formula; system; functional; remark; lowest segregation energy E_seg,min with respect to the most stable solute site in bulk Ir (negative if bound) [eV]
P at the Σ3(111)[1-10] symmetric tilt CTB of fcc Ir; 1.3 solute atoms per nm²; RPBE; the same calculation in r2SCAN missed its lab check; -0.18